{"formula": "Sn2Pb2Te3Se", "sg": "Cm", "xc": "PET-OMAD-S (machine-learned potential)", "remark": "doubtful: it includes the strain energy of another functional's geometry", "energy of mixing from PbSnSe2 and PbSnTe2 in the P21/m structure [meV/atom]": 44.30}
{"formula": "Sn2Pb2TeSe3", "sg": "Cm", "xc": "HSE", "remark": "doubtful: it includes the strain energy of another functional's geometry", "energy of mixing from PbSnSe2 and PbSnTe2 in the P21/m structure [meV/atom]": 23.16}